Within DFT-PBEsol, Ag2InGaSeTe3 in P1 (at 6 GPa) (remark: doubtful: this method may have relaxed the cell to another structure than the given one) is found to have a lowest zone-center optical phonon frequency (negative if imaginary) of 23.69 cm⁻¹.

Be2Zn3CdSe2Te4 in C2 (+1% uniaxial strain along [100]) was studied in hybrid DFT (HSE06), where its distance from Be to its farthest first-shell neighbor equals 2.472 Å and its mean lateral strain ε_lat equals -0.334 %.

Within TM, Bi4Sb2S3 in P-3m1 (remark: doubtful: it includes the strain energy of another functional's geometry) is found to have a ΔEf of -0.18 eV per atom.

monoclinic NiWO4 (-0.75% biaxial strain in the (010) plane) was studied in hybrid DFT (HSE06) (remark: not the ground state), where its calculated Eg equals 3.61 eV. Measurements on unstrained NiWO4 (wolframite, P2/c) find a band gap of 2.97 eV.